First-principles data

formula & case & theory & remark & ¹⁷O quadrupolar coupling constant C_Q [MHz] \\
\hline
InGaZnO₄ in a low-density amorphous state at 5.53 g/cm³ & O atom (bonded to 1 In and 2 Zn; 3.31 Å from the defect) at an O vacancy (charge 0; the missing O was bonded to 1 In, 2 Ga and 1 Zn; nearest metals Ga at 1.7 Å, Zn at 1.8 Å, In at 2.4 Å, Ga at 2.5 Å and Ga at 3.4 Å) & HSE06 on r2SCAN geometries & such values missed their lab check; a learned potential made the glass & 5.18 \\